formula; space group; method; result
Pd₃Pt₂Zn; Cmmm; DFT (r2SCAN); "electron occupation of the 4d subshell per palladium atom 9.3; Pd 4d-band center vs. E_F (occupied states) -2.79 eV; electron occupation of the 5d subshell per platinum atom 9.1; Pt 5d-band center vs. E_F (occupied states) -2.94 eV; electron occupation of the 3d subshell per zinc atom 10; Zn 3d-band center vs. E_F (occupied states) -7.02 eV"
V₃Fe; P4/mmm; DFT (r2SCAN); "electron occupation of the 3d subshell per vanadium atom 4.0; V 3d-band center vs. E_F (occupied states) -1.65 eV; electron occupation of the 3d subshell per iron atom 6.8; Fe 3d-band center vs. E_F (occupied states) -2.54 eV"